Calculated properties

We ran r2SCAN meta-GGA on FePbO2F (Imma, orthorhombic) and found that its net magnetic moment is 0.00 μB per atom.

We ran r²SCAN+rVV10 on BaTb2O4 (Pnma) and found that its bulk modulus is 128 GPa.

When SiNH (Iba2, orthorhombic) is calculated with r2SCAN meta-GGA, the formation energy is -0.74 eV per atom.

We ran r2SCAN meta-GGA on FeGaO5P (C2/m, monoclinic) and found that its bulk modulus is 81 GPa.